DFT results

GeSi12C in R3m by PBEsol -> D(E) averaged from about 0.4 eV below to about 0.4 eV above EF 0.074 states/eV per atom
ordered In1.5Ga0.5O3 in R-3, rhombohedral, Zn dopant on a Ga site (site 2 of 2), 1-in-4 replacement by vdW-DF2 -> net spin magnetic moment per cell 0.999 Bohr magnetons, highest spin moment of any atom 0.084 Bohr magnetons
NbMo4 intermetallic in I4/m, tetragonal by SCAN+rVV10 -> D(E) averaged from about 0.2 eV below to about 0.2 eV above EF 0.490 states/eV per atom
CdSbO2Cl in P2_1/m, monoclinic, (010) surface plane, 8.0 Å thick layer by PBEsol -> specific surface energy 0.46 J m-2
fcc PuH2, neutral C at an interstitial site, 24-site supercell by PBEsol (remark: not the ground state) -> D(E) averaged from about 0.4 eV below to about 0.4 eV above EF 1.640 states/eV per atom, DOS spin polarization near EF 90.12 %, net spin magnetic moment per cell 41.24 Bohr magnetons, highest spin moment of any atom 4.137 Bohr magnetons
Ti3Ag2Al intermetallic in P4/mmm, tetragonal by HSE06 (remark: doubtful: the cells may be in different spin or electronic states, so their differences needn't come from the stated change) -> D(E) averaged from about 0.4 eV below to about 0.4 eV above EF 0.543 states/eV per atom
BaNi4O8 (barium nickel oxide) in R-3m, rhombohedral, Sn dopant on a Ni site (site 1 of 2), 1-in-8 replacement by HSE06 -> net spin magnetic moment per cell 4 Bohr magnetons
WSnS3Se in Pmm2, Ga substituting for Sn (next to 6 S), 12.5% Ga by HSE03 -> D(E) averaged from about 0.4 eV below to about 0.4 eV above EF 0.307 states/eV per atom
fluorite-type AuIn2, Ag dopant on an In site, 6.25% Ag substitution by r²SCAN -> D(E) averaged from about 0.4 eV below to about 0.4 eV above EF 0.325 states/eV per atom
AsSb5 in Cm, monoclinic by rev-vdW-DF2 -> D(E) averaged from about 0.4 eV below to about 0.4 eV above EF 0.225 states/eV per atom
RhPd intermetallic in P-3m1, trigonal, (10-10) surface plane, 9.4 Å thick layer by HSE06 -> theoretical band gap 0.00 eV
Ru2O5 (ruthenium oxide) in C2/m, monoclinic, neutral Ru vacancy, supercell of 28 atoms, under oxygen-rich conditions by r²SCAN -> energy of formation 1.90 eV
MgMnPd6 intermetallic in I4mm, tetragonal, neutral Mn-on-Mg antisite defect, 32-site supercell by r²SCAN -> D(E) averaged from about 0.4 eV below to about 0.4 eV above EF 0.706 states/eV per atom, DOS spin polarization near EF -10.75 %, net spin magnetic moment per cell 26.14 Bohr magnetons, highest spin moment of any atom 4.312 Bohr magnetons
WPt4 intermetallic in I4/m, tetragonal, (110) surface plane, 13.2 Å thick layer by optB86b-vdW (remark: doubtful: it includes the strain energy of another functional's geometry) -> specific surface energy 2.61 J m-2
FeCoPt2 intermetallic in I4/mmm, tetragonal, (100) surface plane, 9.4 Å thick layer by HSE06 -> work function Φ 4.66 eV
TlSbTeO6 in P312, neutral Tl interstitial, 27-atom cell, from the pure elements by HSE06 (remark: doubtful: it includes the strain energy of another functional's geometry) -> energy of formation 1.65 eV
ordered NbWSe0.5Te3.5 in P3m1, trigonal, Sb dopant on a Te site (site 6 of 7), 1-in-21 replacement by PET-OMAD-S (machine-learned potential) (remark: doubtful: it includes the strain energy of another functional's geometry) -> substitution energy 1.06 eV
TiN3Cl3 in P-1, triclinic, Te dopant on a Cl site (site 2 of 3), 1-in-12 replacement by rVV10 -> substitution energy 3.05 eV
Zn2In2O5 (zinc indium oxide) in R3m, rhombohedral, (11-20) surface plane, 5.2 Å thick layer by PBEsol+D3 -> specific surface energy 1.32 J m-2
Sr2Pt3Zn4In intermetallic in C222, orthorhombic, Cd dopant on a Zn site (site 1 of 3), 1-in-12 replacement by PBEsol -> substitution energy 0.38 eV
SrCo2GeP in I4mm, tetragonal, Zn dopant on a Ge site, 1-in-5 replacement by PET-OMat-S (machine-learned potential) -> substitution energy 0.85 eV
Sc5SiS5 in C2/m, monoclinic, (100) surface plane, 16.5 Å thick layer by r²SCAN -> specific surface energy 1.57 J m-2
Fr2MnCl4 (francium manganese chloride) in I4/mmm, tetragonal by OFR2 -> highest spin moment of any atom 4.454 Bohr magnetons
TaRu3Si2 (tantalum ruthenium silicide) in P4/mmm, tetragonal, (110) surface plane, 8.2 Å thick layer by r²SCAN -> work function Φ 4.76 eV
AgGaS2 (silver gallium sulfide) in Pmn2_1, orthorhombic, (100) surface plane, 7.8 Å thick layer by PBEsol -> conduction band minimum below the vacuum level 4.34 eV
TiNi2Te3 (titanium nickel telluride) in P2_1/m, monoclinic, Hf dopant on a Ti site, 1-in-4 replacement by r2SCAN+rVV10 -> unit-cell parameter a 7.359 Å, b 3.813 Å, unit cell dimension c 10.17 Å, average of the 10 shortest interatomic distances from the doping site 2.839 Å, ΔV/V (per-atom volumes) 1.367 %
ZnCd5Se3TeS2 in Pm, monoclinic by PET-MAD-S 1.6 (machine-learned potential) -> Hill shear modulus 17.23 GPa, Young's modulus E in the Hill approximation 46.41 GPa, highest zone-center phonon frequency of the computed cell 282.5 cm⁻¹, mixing energy relative to ZnCd5Se3Te3 and ZnCd5Se3S3 in the Pm structure 11.87 meV atom⁻¹, Poisson's ratio (Voigt–Reuss–Hill average) 0.347, polycrystalline longitudinal elastic wave velocity vl 3.715 km s⁻¹
YSc2Al intermetallic in P4/mmm, tetragonal, neutral Al vacancy, 32-site supercell by LDA+SOC -> D(E) averaged from about 0.4 eV below to about 0.4 eV above EF 1.294 states/eV per atom
Sr3PdCu intermetallic in P2_1/m, monoclinic, (100) surface plane, 14.1 Å thick layer by r2SCAN+rVV10 -> D(E) averaged from about 0.2 eV below to about 0.2 eV above EF 0.487 states/eV per atom
YCuP (yttrium copper phosphide) in P6_3/mmc, hexagonal, neutral Cu-on-P antisite defect, 24-site supercell by mBEEF -> D(E) averaged from about 0.4 eV below to about 0.4 eV above EF 0.532 states/eV per atom
In2AlN3 (indium aluminum nitride) in R3, rhombohedral, As dopant on a N site (site 2 of 4), 1-in-24 replacement by HSE06 -> theoretical width of the largest electronic gap close to EF 1.193 eV, theoretical energy gap between occupied and unoccupied states 1.193 eV
alpha-TiPd, Au dopant on a Pd site, 1-in-16 replacement by optB86b-vdW -> D(E) averaged from about 0.4 eV below to about 0.4 eV above EF 1.208 states/eV per atom